Computed values

Ca4Te3Se [Cmmm, orthorhombic]
functional: r2SCAN + spin-orbit coupling
r2SCAN gap with the coupling: 1.66 eV

zinc gallium telluride (ZnGa2Te4) [I-42m, tetragonal]
functional: r2SCAN + spin-orbit coupling
r2SCAN gap with the coupling: 0.65 eV
experiment: ZnGa2Te4 (defect chalcopyrite, I-4): band gap = 1.35 eV (298 K, structure uncertain)